Calculated properties

RPBE on r²SCAN geometries gives Zr_W substitutional defect in amorphous W4N (average over sites) (remark: not checked against measurements; a learned potential made the glass; only 1 site gave a value; sites were chosen for an easy hop of the host's atom) a binding energy to a neighbouring W vacancy (positive if they attract) of 0.62 eV, a barrier to hop into a neighbouring W vacancy of 0.11 eV and an activation energy of the vacancy hop relative to W's own (barrier difference less binding) of -1.90 eV.

r²SCAN+rVV10 gives a Cl atom (in Cl5W; bonded to W; Cl-W 2.34 Å) of reacted WCl6 (split into Cl5W (on Hf and O) and Cl (on Hf)) on a-HfO2 with OH coverage of 6.7 nm⁻² (coverage = 0.84/nm2) (remark: one small patch, and a learned potential made the glass; other products may be lower) a height above the adsorbate-free surface's top heavy atom of 2.3 Å.

HSE06 on r²SCAN geometries predicts that an O atom (bonded to 3 In; 1.60 Å from the defect) at interstitial H (charge -1; as a hydroxyl; nearest metals Zn at 2.3 Å, In at 2.4 Å, In at 2.5 Å, In at 3.0 Å and In at 3.2 Å) in amorphous In-Ga-Zn oxide (In:Ga:Zn = 3:1:1) (remark: such values missed their lab check; a learned potential made the glass; it may ionize in a larger cell; metals trap two of the electrons, and in HSE06 such forms are almost never as stable as charge +1) has a quadrupole coupling C_Q of ¹⁷O of 4.63 MHz.

PBEsol ΔSCF on r²SCAN+rVV10 geometries gives a C atom (in C4H10AlO; bonded to 3 H and C; one of 2 alike) of the adsorbed product of the step AlMe2(OiPr) → AlMe(OiPr)* + Me* on clean Ir(111) surface (coverage = 0.98/nm2) (remark: not checked against measurements; the product may have lower forms) a core-level C 1s binding-energy shift (relative to C bonded to 3 H and C in gaseous AlMe2(OiPr), after adding the adsorbate-free surface's work function) of -0.53 eV.

RPBE//rev-vdW-DF2 predicts that the reaction TiBr4* → TiBr3* + Br* on Al-terminated Al3Ti(110) precovered with 3.6 CH3CH(CH2)CH3 per nm² (1.4 nm² cell) (remark: the program warned about an electronic state; an adsorbed state may be short-lived; the layer rearranges into a higher form than its reference, and a lower one may exist; the reactant is unbound in this method, so this means little) has an activation barrier from the adsorbed reactant of 3.07 eV.

RPBE on r²SCAN geometries predicts that the point defect Cd_i in TiSi (Pnma, No. 62) (remark: not checked against measurements; it pushes an atom of Si off its site) has a solution energy (against bulk Cd) of 5.57 eV.

harmonic transition-state theory on optB88-vdW//rev-vdW-DF2 gives the reaction Ta(NH3)Cp(CO)3* → TaCp(CO)3* + NH3* on N-terminated ε-TaN(10-11) (remark: the same calculation in rev-vdW-DF2 missed its lab check on barriers) a log10 of the forward rate constant in s⁻¹ (200 °C) of 13.0, a log10 of the forward rate constant in s⁻¹ (300 °C) of 13.1, a log10 of the forward rate constant in s⁻¹ (400 °C) of 13.1 and a log10 of the backward rate constant in s⁻¹ (300 °C, per site at unit coverages) of -3.2.

harmonic transition-state theory on r²SCAN+rVV10//rev-vdW-DF2 predicts that the reaction Sc(acac)3* → Sc(CH3C(O)CHC(CH2)O)(acac)2* + H* on Al/Sc-terminated Al3Sc(111) precovered with 15.3 Al per nm² (2.03 nm² cell, acac: acetylacetonate) (remark: the same calculation in rev-vdW-DF2 missed its lab check on clean surfaces' barriers; the surface itself rearranges; an adsorbed state may be short-lived; the layer rearranges into a higher form than its reference, and a lower one may exist; may be too fast, as any rise to the separated fragments isn't counted) has a log10 of the forward rate constant in s⁻¹ (200 °C) of 3.0, a log10 of the forward rate constant in s⁻¹ (300 °C) of 4.7 and a log10 of the forward rate constant in s⁻¹ (400 °C) of 6.0.